DFT results

compound & space group & theory & In$_{5}$AlPSb$_{5}$–In$_{5}$AlAsSb$_{5}$ mixing energy (Cm endmembers as reference) [meV per atom] \\
\hline
triclinic Al$_{2}$In$_{10}$AsPSb$_{10}$ & P1 & LDA & -0.205 \\